First-principles data

r²SCAN+rVV10 predicts that a free-standing (111) slab of polar orthorhombic (Pca21) Hf$_{0.5}$Zr$_{0.5}$O$_2$ with 5 cation layers (polar axis c, Hf and Zr in alternate planes, 1×2 cell, with 1 × (OH⁻ added on the positive face and H⁺ added on the negative face) per 91 Å² cell) (remark: not checked against measurements; includes the effect of the field from its faces' net charge) has an excess stress per face along the cell's 7.14 Å edge (positive if tensile) of 4.33 N/m, an excess stress per face perpendicular to the cell's 7.14 Å edge (positive if tensile) of 3.23 N/m and a magnitude of the shear excess stress per face along the cell's 7.14 Å edge of 0.20 N/m.